DFT results

Cs2Te in Fm-3m by DFT (r2SCAN) -> volume 60.1 Å3/atom
CuZn2Al in Pmm2 by hybrid DFT (HSE06) -> volume 14.2 Å3/atom
Na2LiO9 in Imm2 by SevenNet-0 (machine-learned potential) (remark: doubtful: it relaxed to a cell whose proportions differ from the given one's by over 8%) -> volume 12.9 Å3/atom
CsBaBi in P4/nmm by PBE0+SOC -> volume 56.0 Å3/atom